DFT results

When WMo3Te2Se2S4 in P3m1, trigonal is calculated with r²SCAN+rVV10, the absorption of a small sphere in water (400 to 700 nm) is 5.7 μm²/μm³ and the absorption of a small sphere in water (700 to 1350 nm) is 0.98 μm²/μm³. When BaAu7Ge2 in Cmmm, orthorhombic is calculated with r2SCAN, the absorption of a small sphere in water (400 to 700 nm) is 18 μm²/μm³ and the absorption of a small sphere in water (700 to 1350 nm) is 7.8 μm²/μm³. We ran r²SCAN+rVV10 on RbAg4Br7 in Immm, orthorhombic and found that its absorption of a small sphere in water (400 to 700 nm) is 5.8 μm²/μm³ and its absorption of a small sphere in water (700 to 1350 nm) is 35 μm²/μm³. When PdInGa4 in I4/mcm, tetragonal is calculated with r2SCAN, the absorption of a small sphere in water (400 to 700 nm) is 8.2 μm²/μm³ and the absorption of a small sphere in water (700 to 1350 nm) is 2.3 μm²/μm³. When CaTiPt2Zn in I-4m2 is calculated with r2SCAN, the absorption of a small sphere in water (400 to 700 nm) is 14 μm²/μm³ and the absorption of a small sphere in water (700 to 1350 nm) is 7.2 μm²/μm³. We ran r2SCAN on HfRh4Zn3 in R-3m, rhombohedral and found that its absorption of a small sphere in water (400 to 700 nm) is 14 μm²/μm³ and its absorption of a small sphere in water (700 to 1350 nm) is 6.3 μm²/μm³. When ScPt in Cmcm, orthorhombic is calculated with r2SCAN, the absorption of a small sphere in water (400 to 700 nm) is 24 μm²/μm³ and the absorption of a small sphere in water (700 to 1350 nm) is 4.5 μm²/μm³. We ran r2SCAN on Hf4Ir3Cu in Pmm2 and found that its absorption of a small sphere in water (400 to 700 nm) is 14 μm²/μm³ and its absorption of a small sphere in water (700 to 1350 nm) is 5.6 μm²/μm³. We ran r2SCAN on Cr3RhN in Pm-3m, cubic and found that its absorption of a small sphere in water (400 to 700 nm) is 15 μm²/μm³ and its absorption of a small sphere in water (700 to 1350 nm) is 4.6 μm²/μm³. When CaLaRh4In2 in P-6m2, hexagonal is calculated with r2SCAN, the absorption of a small sphere in water (400 to 700 nm) is 17 μm²/μm³ and the absorption of a small sphere in water (700 to 1350 nm) is 5.2 μm²/μm³. We ran r2SCAN on Ba2Mg5Zn12 in R-3m and found that its absorption of a small sphere in water (400 to 700 nm) is 13 μm²/μm³ and its absorption of a small sphere in water (700 to 1350 nm) is 2.8 μm²/μm³. When LaNi2GeP in I4mm is calculated with r2SCAN, the absorption of a small sphere in water (400 to 700 nm) is 19 μm²/μm³ and the absorption of a small sphere in water (700 to 1350 nm) is 7.5 μm²/μm³. When YPt2Zn in R-3m, rhombohedral is calculated with r2SCAN, the absorption of a small sphere in water (400 to 700 nm) is 18 μm²/μm³ and the absorption of a small sphere in water (700 to 1350 nm) is 5.1 μm²/μm³. When EuBe13 in Fm-3c is calculated with r2SCAN, the absorption of a small sphere in water (400 to 700 nm) is 17 μm²/μm³ and the absorption of a small sphere in water (700 to 1350 nm) is 5.4 μm²/μm³. We ran r2SCAN on La12MgNi6 in Im-3, cubic and found that its absorption of a small sphere in water (400 to 700 nm) is 19 μm²/μm³ and its absorption of a small sphere in water (700 to 1350 nm) is 4.5 μm²/μm³. We ran r2SCAN on La2Ir4GaSb3 in P-4m2 and found that its absorption of a small sphere in water (400 to 700 nm) is 15 μm²/μm³ and its absorption of a small sphere in water (700 to 1350 nm) is 7.0 μm²/μm³. We ran r2SCAN on Mn2TiSb in Fm-3m, cubic and found that its absorption of a small sphere in water (400 to 700 nm) is 14 μm²/μm³ and its absorption of a small sphere in water (700 to 1350 nm) is 4.1 μm²/μm³. We ran r2SCAN on ZrPdAl in P63/mmc and found that its absorption of a small sphere in water (400 to 700 nm) is 15 μm²/μm³ and its absorption of a small sphere in water (700 to 1350 nm) is 4.3 μm²/μm³. We ran r2SCAN on Ca4MgPt in F-43m and found that its absorption of a small sphere in water (400 to 700 nm) is 50 μm²/μm³ and its absorption of a small sphere in water (700 to 1350 nm) is 6.1 μm²/μm³. When BaRhSn5 in P4/mmm, tetragonal is calculated with r2SCAN, the absorption of a small sphere in water (400 to 700 nm) is 13 μm²/μm³ and the absorption of a small sphere in water (700 to 1350 nm) is 3.9 μm²/μm³. When SrPtIn3 in I4mm, tetragonal is calculated with r2SCAN, the absorption of a small sphere in water (400 to 700 nm) is 23 μm²/μm³ and the absorption of a small sphere in water (700 to 1350 nm) is 4.7 μm²/μm³. We ran r2SCAN on Ba5Mg4In in P4/mmm, tetragonal and found that its absorption of a small sphere in water (400 to 700 nm) is 29 μm²/μm³ and its absorption of a small sphere in water (700 to 1350 nm) is 9.9 μm²/μm³. We ran r2SCAN on NiRu5Ga6 in Immm and found that its absorption of a small sphere in water (400 to 700 nm) is 17 μm²/μm³ and its absorption of a small sphere in water (700 to 1350 nm) is 9.5 μm²/μm³. We ran r2SCAN on DyPd2Si2 in I4/mmm and found that its absorption of a small sphere in water (400 to 700 nm) is 27 μm²/μm³ and its absorption of a small sphere in water (700 to 1350 nm) is 5.8 μm²/μm³.